Crystal	Space group	Functional	Result
Zn4Ga2Te5	I4_1/amd, no. 141	r²SCAN+rVV10 with independent particles and HSE06's gap	high-frequency dielectric constant ε∞ in the independent-particle approximation 8.90; photovoltaic efficiency limit for an absorber thickness of 500 nm 14.1 %; optical absorption coefficient α at 589 nm 6.61 per μm
SrV10O15	Cmce, no. 64	r²SCAN+U with independent particles and r²SCAN+U's gap	high-frequency dielectric constant ε∞ in the independent-particle approximation 8.07; optical absorption coefficient α at 589 nm 12.84 per μm; photovoltaic efficiency limit for an absorber thickness of 30 nm 13.2 %
FeGaRh2O6	R3	r²SCAN+U with independent particles and r²SCAN+U's gap	high-frequency dielectric constant ε∞ in the independent-particle approximation 8.27; optical absorption coefficient α at 589 nm 13.70 per μm; photovoltaic efficiency limit for an absorber thickness of 50 nm 20.8 %